DFT results

CaCo$_2$As$_2$ (space group P4/nmm) was studied in r²SCAN, where its mean Bader charge on calcium atoms equals 1.39 e, its mean Bader charge on cobalt atoms equals 0.00 e and its mean Bader charge on arsenic atoms equals -0.69 e.
Within r²SCAN, Hf$_3$Zr$_3$MnSn$_2$ (space group P$\bar{6}$2m) is found to have a mean Bader charge on hafnium atoms of 0.85 e, a mean Bader charge on zirconium atoms of 0.95 e, a mean Bader charge on manganese atoms of -1.91 e and a mean Bader charge on tin atoms of -1.74 e.